First-principles data

1. zinc-blende GeC (F-43m): HSE06+D3(BJ)-ATM theoretical band gap 2.4 eV